Calculated properties

Ni20B6Sn3 [Fm-3m]
functional: DFT (PBEsol)
remark: doubtful: the moment doesn't fit the electron count, so bands are partly filled on this k-mesh
calculated gap between the highest occupied and lowest unoccupied levels: 0.000 eV

SnSi5Ge6 [P3m1], Ga at the Si position (Ga_Si) (site 3 of 5), 1/15 substitution
functional: DFT (PBEsol)
calculated gap between the highest occupied and lowest unoccupied levels: 0.000 eV